formula	symmetry	case	theory	remark	result
CrB-type nickel monoboride	-	-	DFT-r2SCAN	not checked against measurements	Sharvin conductance per unit area through the (111) plane 0.677 ×10¹⁵ S/m²; average Sharvin conductance per unit area over all plane orientations 0.692 ×10¹⁵ S/m²
AlH(CH3)I(ads) on Al3Sc(111) with Al/Sc termination	-	-	RPBE//rev-vdW-DF2	the same calculation in rev-vdW-DF2 missed its lab check; some starts fell apart, so it may be short-lived	adsorption energy E_ads (negative = bound) -1.12 eV; ΔE_form (ref. Al(s), CH4(g), HI(g), H2(g)) -1.01 eV
BO/RhSi(011) (MnP-type, Si-terminated, axes b < a < c)	-	-	rev-vdW-DF2	-	nearest surface Rh distance from adsorbate B 2.11 Å; nearest surface Si distance from adsorbate B 2.30 Å; nearest surface Si distance from adsorbate O 1.81 Å; intra-adsorbate B–O bond length 1.33 Å
amorphous mixed oxide of indium, gallium and zinc in the atomic proportions 5:1:3	-	O atom (bonded to 3 In at 2.11 to 2.16 Å), pristine structure from quench run 1	LAK on r2SCAN geometries	such values missed their lab check; a learned potential made the glass	¹⁷O quadrupolar coupling constant C_Q 2.03 MHz
gas-phase reaction Ti(NHtBu)(NMe2)3 → Ti(NMe2)3 + NHtBu	-	-	CCSD(T)//PBE0-D3(BJ)	not checked against measurements	bond dissociation enthalpy at 298 K 377.0 kJ mol⁻¹
gaseous InMe(acac)	-	name: (acetylacetonato)(methyl)indium	ωB97M-V without VV10//ωB97X-D3(BJ)	not checked against measurements	mean static electronic polarisability 19.4 Å³
gaseous tetrakis(tert-butoxo)hafnium (Hf(OtBu)4)	-	O atom (bonded to C and Hf; one of 4 alike), in the isolated-molecule limit	r2SCAN ΔSCF on r2SCAN+rVV10 geometries	its lab check passed, but lacked some of these elements	O 1s ionization potential (IP, relative to vacuum, aligned to one experimental line) 536.22 eV; O 1s core-level shift with respect to O bound to 2 H atoms in gaseous H2O -3.68 eV; initial-state term of ΔEB(O 1s) relative to O attached to 2 H in H2O gas -0.95 eV; screening term in ΔEB(O 1s) relative to O bound to 2 H in H2O(g) -2.73 eV
wurtzite AlN with silicon substituted on 18.8% of cation sites and a compensating cation-vacancy concentration of 6.25% of cation sites	-	cell relaxed to zero stress, single Al36Si9N48 SQS, all units switched together via the layered hexagonal phase	r2SCAN+rVV10	-	mean anion displacement between the two polarization states, relative to the cations 1.173 Å; path-averaged Z* per anion -2.99 e
Ta(HCl)NCl2 adsorbed on (10-11)-oriented ε-TaN terminated by nitrogen atoms	-	-	rev-vdW-DF2	some starts fell apart, so it may be short-lived	net Bader charge of the adsorbate -0.56 e; ΔΦ_ads at an area of 1.12 nm² per adsorbate 0.16 eV; highest harmonic wavenumber of the adsorbate 2772 1/cm
β-silicon nitride	P63/m	substitutional As impurity at the Si site, charge -2, spin 1/2, about C1 symmetry, nucleus: Si with 4 N at 1.70 to 1.76 Å, 2.91 Å from the atom with the most spin	DD-PBE0 on HSE06 geometries	this charge is never the stable one	spin density integrated over the atom's Voronoi cell 0.013 electrons
Br atom loss from gaseous AsOBr to form AsO	-	-	CCSD(T)//ωB97X-D3(BJ)	not checked against measurements	0 K bond dissociation energy 2.78 eV
O⁻ production by DEA to gas-phase SnO2 with SnO as the neutral fragment	-	-	PBE0-D3(BJ)//ωB97X-D3(BJ)	not checked against measurements	0 K thermochemical limit for the reaction 0.99 eV
one tungsten atom incorporated on the titanium sublattice of Ti5Si3 at 1.1 Å below the Si/Ti-terminated (0001) face	-	-	RPBE on rescaled rev-vdW-DF2 geometries	the same calculation in rev-vdW-DF2 missed its lab check on pure metals; reference state: not fully relaxed	E_segr from a like site at 3.8 Å depth to this site (negative if exothermic) 0.06 eV
a free-standing (101) film of 3 cation layers cut from tetragonal (P42/nmc) Hf0.5Zr0.5O2	-	indexed on a 3.6 × 3.6 × 5.2 Å cell, Hf and Zr in alternate planes, in-plane lattice relaxed, with areas as cut, bare	HSE06 on r2SCAN+rVV10 geometries	not checked against measurements; the film left that phase as it relaxed, and what it became depends on the search	surface excess energy per unit area relative to the parent crystal, averaged over both sides 0.911 J m-2; ΔE_tot w.r.t. the bulk P21/c phase 551.8 meV per cation; abs. face-to-face vacuum-level offset 0.02 eV
clean GaAs(111)A-2×2	-	reaction CBr4(g) → CBr3* + Br* (dissociative adsorption; CBr3 goes to the As atom and Br to the Ga atom) at two bonded surface atoms (bare Ga and bare As), 1.66 nm² cell	RPBE//r2SCAN+rVV10	r2SCAN+rVV10 missed its lab check on barriers; other bonds change too	activation energy of the reverse reaction 0.92 eV
gaseous Ge(iPr)Cl3	-	name: trichloro(isopropyl)germane	ωB97M-V//ωB97X-D3(BJ)	-	Cl 3p component of the MO hosting the attached electron after geometry relaxation of the anion 39 %; Ge 4s component of the MO hosting the attached electron after geometry relaxation of the anion 24 %; Ge 4p component of the MO hosting the attached electron after geometry relaxation of the anion 24 %; C 2p component of the MO hosting the attached electron after geometry relaxation of the anion 6 %; RMS radius of the excess-electron orbital in the relaxed anion 2.2 Å
SiO2/Si(001)	-	Si dangling bond (backed by three Si, a model of the Pb1 centre) with added O near the interface, 0.7 Å on the silicon side of interface no. 2	TASK	one site in one model; shallow levels aren't counted; a lower structure may be missing; the passivant also bonds to other atoms; the defect moves or rebonds away from this site; a nearby site is lower	thermodynamically stable charge state with the Fermi level at the Si valence band maximum 0.00 e; equilibrium defect charge for the Fermi level at EC of Si -1 e
second intermediate in the aqueous cleavage of the Si-Si bond of Si(SiH3)(OH)F-SiH3 (a cluster model of silicon) by HF2⁻	-	3 further explicit waters, etchant at 1 mol/L, associative path; at this point: with the bond broken and a new group on the center	B3LYP-D4/C-PCM	-	r(Si–Si_leaving) 4.931 Å
amorphous oxide of indium and gallium, metal atomic ratio 1:5	-	-	DFT-r2SCAN	a learned potential made the glass	2-fold coordinated O fraction 2 %; 3-fold coordinated O fraction 85 %; 4-fold coordinated O fraction 13 %
H-precovered Rh(211) (15.0 H per nm²) with adsorbed H2	-	1.07 nm² of surface per periodic cell	RPBE//rev-vdW-DF2	the same calculation in rev-vdW-DF2 missed its lab check on clean surfaces; a pose with a barely broken bond is lower; an adsorbed state may be short-lived; only a state on top of the layer, and a chemisorbed one may have been missed; it may split as it lands	adsorption energy E_ads (negative = bound) 0.02 eV
gas-phase dissociative electron attachment e⁻ + InH2(hmds) → InH(hmds)⁻ + H	-	hmds: bis(trimethylsilyl)amido	r2SCAN-D4//ωB97X-D3(BJ)	not checked against measurements	0 K thermochemical limit for the reaction 0.92 eV
hexagonal silicon carbide	P63mc	scandium occupying the silicon site at a triple Shockley fault with (5,3) stacking on the (0001) plane, 4H, Zhdanov sequence towards the Si face, q = -1	PBEsol on rescaled r2SCAN geometries (VASP)	not checked against measurements; uncertain by about 0.01 eV from the potential step across the fault	energy change on moving the guest from a bulk cubic site on its lower-energy side of the polar fault to the site nearest the fault plane (negative if bound) 0.290 eV; energy change on moving the guest from a bulk cubic site on its lower-energy side of the polar fault to the lowest-energy site near the fault (negative if bound) 0.086 eV
clean TiN(100) vs. a-SiO2 with 4.1 OH/nm²	-	initial uptake of MoCl5 after the inhibitor trimethoxy(phenyl)silane (100 Pa; a full layer wherever it stays), precursor partial pressure 10 Pa	transition-state theory on r2SCAN+rVV10 (no better than guessing on published processes)	this method missed its lab check on sticking probabilities; first steps on ideal surfaces, not a film's selectivity; one patch of a glass that a learned potential made; the slab has a lower form; this approach missed its lab check on selectivity	log₁₀(r(TiN(100))/r(SiO2)), T = 250 °C 1.0; log₁₀(r(TiN(100))/r(SiO2)), T = 400 °C 1.8; log₁₀(r(TiN(100))/r(SiO2)), T = 550 °C 2.2
reaction Ni(EtCp)* + O* → Ni* + cyclo[C(CH2CH3)(O)CHCHCHCH]* on Ni(111)	-	-	optB88-vdW//rev-vdW-DF2	this method puts whole depositions too far uphill	reaction energy E_rxn, non-interacting separate adsorbates 1.34 eV
interstitial F in amorphous In-Zn oxide (In:Zn = 5:1)	-	at a site where it rests at charge -1 as a fluoride ion, with F bonded to In at 2.16 Å, In at 2.40 Å, In at 2.47 Å, In at 2.50 Å, Fermi level at the conduction band minimum, against ½F2	DFT-HSE06	a learned potential made the glass; not checked against measurements; one site in one model	charged-state formation energy (q = -1) -2.23 eV
reaction Ru(cod)(CO)* → Ru(CO)* + cod* on Ru(0001)	-	cod: 1,5-cyclooctadiene	harmonic transition-state theory on RPBE//rev-vdW-DF2	the barrier may be too low, as DFT didn't follow the whole path; DFT didn't follow the whole path	decadic logarithm of the forward rate coefficient in s⁻¹ at 200 °C -7.3; decadic logarithm of the forward rate coefficient in s⁻¹ at 300 °C -3.8; decadic logarithm of the forward rate coefficient in s⁻¹ at 400 °C -1.3; log10 of the backward rate constant in site⁻¹ s⁻¹ at 300 °C and unit coverages 4.0
the reaction NiCp2* → Ni(cyclo[CCHCHCHCH])(Cp)* + H* on Ni-terminated δ-Ni2Si(100) (axes b < a < c)	-	-	RPBE//rev-vdW-DF2	-	energy barrier for the surface reaction from the adsorbed initial state 1.12 eV; Ea,app (from the gas-phase reactant) 0.69 eV
MgO	Fm-3m	Na on Mg's site, charge -1, no free-carrier scattering, 1e20 defects/cm³	HSE06 (partly with r2SCAN force constants) + T-matrix and Boltzmann transport	the same calculation in r2SCAN missed its lab check on dopants that give free carriers; the defect's scattering is probably a little low	lattice thermal conductivity κL at 200 K 81.8 W m-1 K-1; lattice thermal conductivity κL at 400 K 37.2 W m-1 K-1; lattice thermal conductivity κL at 600 K 23.4 W m-1 K-1
a shorted capacitor of wurtzite Al0.86Sc0.14N (0001) between Ru(0001) electrodes	-	8 cation planes thick, ordered alloy with zigzag chains of the rarer cation, hcp Ru strained to fit the film, abrupt single-domain model, at the interface that the polarization points away from	r2SCAN+rVV10	not checked against measurements	distance between the film's outermost cation plane and the first electrode plane 2.57 Å; first-layer buckling of the electrode 0.13 Å; total Bader charge in the interface-side half of the electrode slab 2.57 e/nm²; avg. Bader charge, outermost film N -2.01 e; maximum height of the film's N atoms above its outermost cation plane 0.79 Å
Al in place of one Ti atom 2.2 Å below the TiN(100) surface	-	-	r2SCAN+rVV10 on rescaled rev-vdW-DF2 geometries	the same calculation in rev-vdW-DF2 missed its lab check on pure metals	E_sub (Al replacing Ti, solid Al and Ti as references) 1.71 eV; E_segr from a like site at 4.2 Å depth to this site (negative if exothermic) 0.08 eV
oxygen vacancy near the a-HfO2/a-SiO2 interface (model 2)	-	1.2 Å into the amorphous SiO2 from interface 1, total charge 0, reaction: Si-Si + a free H atom → Si• + H-Si, or a bridge of H	RPBE + transition-state theory with a kT/h prefactor	one path at one site in one model; not checked against measurements	order of magnitude, log10(k/s⁻¹), of the forward rate with zero-point vibrational energy correction at 125 °C 10.8; order of magnitude, log10(k/s⁻¹), of the forward rate with zero-point vibrational energy correction at 400 °C 11.9; decadic logarithm of the ZPVE-corrected rate constant of the reverse reaction in s⁻¹ at 125 °C 7.0; decadic logarithm of the ZPVE-corrected rate constant of the reverse reaction in s⁻¹ at 400 °C 9.6
otherwise clean Si(001)-2×1 under +1.5% in-plane strain	-	reaction SiH3* → SiH2* + H* (decomposition of an adsorbed fragment; the group's H moves to a surface Si atom that is three or more bonds from its site, and its Si atom bonds to a surface Si atom that is two bonds from its site) at the two atoms of one dimer (Si-SiH3 and Si-H), cell cross-section 2.44 nm² parallel to the surface	r2SCAN+rVV10	a bare dimer is flat rather than buckled in some state; on this stretched face a flat dimer may be lower	ΔZPE‡ -0.11 eV; zero-point vibrational energy (ZPVE) correction to the reaction energy 0.02 eV